Calculated properties

We ran r2SCAN+rVV10 on the reaction Ga-O + H2 → Ga-H + H-O of one molecule with one Ga-O bond in amorphous-phase InGaZnO₄ (at one 1.84 Å bond picked for a low product, with the attacked Ga bonded to 4 O, and the leaving O to 2 Ga and 1 Zn at angles of 89° and 96° to the bond, before the molecule comes) (remark: a learned potential made the glass) and found that its Bader charge of the attacked Ga is 1.86 e and its Bader charge of the leaving O is -1.28 e.